Simulation summary

RPBE on r2SCAN+rVV10 geometries gives a shorted capacitor of polar (Pca21) ZrO2 (111) between Ru(0001) electrodes (6 cation planes thick, hcp Ru strained to fit the film, abrupt single-domain model, polarization counted from cubic fluorite, with 1 O added for each outermost cation at its top interface) (remark: not checked against measurements) a difference in average electron barrier height of the two interfaces (polarization up minus down) of -0.27 eV and an excess energy of the P↑ state over the P↓ state of -0.35 J m-2.

LDA on r2SCAN+rVV10 geometries predicts that an orthorhombic (Pca2_1) ZrO<sub>2</sub>(001) ferroelectric capacitor with W(110) electrodes at zero bias (8 cation planes thick, bcc W strained to fit the film, abrupt single-domain model, polarization counted from cubic fluorite, with 1 O removed for each outermost cation at its top interface) (remark: not checked against measurements) has a difference in average electron barrier height of the two interfaces (polarization up minus down) of -0.55 eV and an excess energy of the P↑ state over the P↓ state of 0.32 J m-2.

LDA on r2SCAN+rVV10 geometries predicts that FE Hf<sub>0.5</sub>Zr<sub>0.5</sub>O<sub>2</sub>(001) (Pca2_1) between Si-terminated CoSi<sub>2</sub>(001) plates with no voltage across them (8 cation planes thick, ordered alloy, fluorite-type CoSi2 strained to fit the film, abrupt single-domain model, polarization counted from cubic fluorite, with 1/2 O removed for each outermost cation at its top interface) (remark: not checked against measurements; the electrode is strained by up to 5.1%) has a difference in average electron barrier height of the two interfaces (polarization up minus down) of -0.25 eV and an excess energy of the P↑ state over the P↓ state of 0.21 J m-2.